antipolar Pbca phase of Hf0.5Zr0.5O2 with 18.8% Ti substitution on the cation sublattice, fully relaxed Hf13Zr13Ti6O64 supercell, one special quasi-random structure / r²SCAN+rVV10 / mean net Bader charge of Ti 2.36 e / mean net Bader charge of Hf 2.73 e / mean net Bader charge of Zr 2.69 e / mean net Bader charge of O -1.32 e
polar orthorhombic (Pca21) Hf0.5Zr0.5O2 with Al on 6.25% of the cation sites and compensating vacancies on 1.56% of the O sites, biaxially strained (+2%) (111) film, single Hf15Zr15Al2O63 SQS, coherent polarization reversal through the tetragonal structure / HSE06 on r²SCAN+rVV10 geometries (remark: the tetragonal structure is distorted) / calculated electronic band gap (at the transition state) 5.3 eV
H-covered Si0.5Ge0.5(100)-(2×1) in which both atoms of every dimer carry one H each, reaction Ge-H* + SiHCl3 → Ge-SiHCl2* + HCl, simulation cell cross-section 1.22 nm² / HSE06-D3(BJ)//r²SCAN+rVV10 (remark: r2SCAN+rVV10 missed its lab check on barriers; one random arrangement of the alloy; other bonds change too) / ΔE‡ (from the adsorbed state) 1.76 eV / ΔETS (vs. separated reactants) 1.27 eV
gas-phase reaction CH3NC(CH3)NCH2 → CH3NCCH2 + CH2NH / PBE0-D3(BJ) / magnitude of the imaginary frequency at the transition state 1234 1/cm / d(C–H) at the transition state for the bond being cleaved 1.279 angstrom / d(C–N) at the transition state for the bond being cleaved 2.283 angstrom / N-H bond length in the transition state (forming bond) 1.434 angstrom
gaseous PbF2, name: lead difluoride / binary-encounter-Bethe (BEB) theory on Hartree-Fock orbitals with an ωB97M-V threshold (remark: not checked against measurements; too low, as an outer core shell is left out) / electron-impact TICS at 100 eV 5.27 Å² / electron-impact TICS at 200 eV 4.58 Å² / electron-impact TICS at 500 eV 2.91 Å² / electron-impact TICS at 1000 eV 1.82 Å²
gaseous triethoxyphosphine (P(OEt)3), C atom (bonded to 3 H and C; one of 3 alike), molecule in vacuo / r²SCAN on r²SCAN+rVV10 geometries / ground-state Bader charge of C 0.03 e / Bader charge on core-ionised C, counting the hole's positive charge -1.12 e / spread of initial-state C 1s binding-energy shifts over like sites (maximum minus minimum) 0.07 eV
calcium–krypton neutral-atom pair in isolation, head-on approach along the lowest potential curve found, at the stated c.m. energy / scalar-relativistic r²SCAN (remark: not checked against measurements) / classical turning point at 1 eV 2.473 angstrom / classical turning point at 3 eV 2.124 angstrom / classical turning point at 10 eV 1.770 angstrom / classical turning point at 30 eV 1.442 angstrom / classical turning point at 100 eV 1.087 angstrom / classical turning point at 300 eV 0.807 angstrom
polar orthorhombic (Pca21) ZrO2 with S on 3.12% of the anion sites, stress-free Zr32O62S2 cell, monodomain, 1 = long axis, 3 = polarization direction with fluorite as the nonpolar reference / DFT (PBEsol) (remark: not checked against measurements) / piezoelectric tensor component d33 -3.2 pm/V / piezoelectric tensor component d31 -1.3 pm/V / piezoelectric tensor component d32 -3.5 pm/V / piezoelectric tensor component d15 -2.7 pm/V / piezoelectric tensor component d24 10.7 pm/V / thin-film piezoelectric coefficient d33,f along c, substrate-clamped -4.92 pm/V